Calculated properties

Formula & Space group & Case & Method & Result \\
\hline
tetragonal Ca2InGaN2 & P4mm & pressure: 6 GPa & PBEsol & lowest optical phonon at the zone centre (negative if imaginary) 116.0 cm⁻¹ \\
trigonal ordered Si0.4375Ge0.5625 & P3m1 & +2.4% axial strain in the [0001] direction & LDA & volume 21.1 Å³/atom \\